{"compound": "C9H15ClN2O3", "space_group": "P21", "method": "HSE06", "calculated VBM–CBM gap [eV]": 4.65}
{"compound": "Rb₂Eu₂SbAs", "space_group": "P4mm, No. 99", "method": "HSE06", "calculated VBM–CBM gap [eV]": 1.45}
{"compound": "CaAsP", "space_group": "Pm, No. 6", "method": "HSE06", "calculated VBM–CBM gap [eV]": 0.10}
{"compound": "BaSrVF6", "space_group": "P-31c", "method": "HSE06", "calculated VBM–CBM gap [eV]": 3.05}
{"compound": "GeV4Te8", "space_group": "F-43m", "method": "HSE06", "calculated VBM–CBM gap [eV]": 0.00}
{"compound": "AmTaF7", "space_group": "P21/m", "method": "r²SCAN", "calculated VBM–CBM gap [eV]": 0.38}
{"compound": "AgPd₃F₉", "space_group": "C2/c, No. 15", "method": "HSE06", "calculated VBM–CBM gap [eV]": 0.47}
{"compound": "CrAm₂TaO₆", "space_group": "C2/m, No. 12", "method": "HSE06", "calculated VBM–CBM gap [eV]": 0.51}
{"compound": "orthorhombic LaInO3", "space_group": "Pnma", "method": "HSE06", "calculated VBM–CBM gap [eV]": 4.31}
{"compound": "C₁₅H₁₆N₂O", "space_group": "Cc, No. 9", "method": "r2SCAN+rVV10", "calculated VBM–CBM gap [eV]": 3.32}
{"compound": "Er₂CrS₄", "space_group": "Pca2₁, No. 29", "method": "HSE06", "remark": "4f levels left out", "calculated VBM–CBM gap [eV]": 1.19}
{"compound": "Sr2PtAu3", "space_group": "Pmm2", "method": "r²SCAN", "calculated VBM–CBM gap [eV]": 0.00}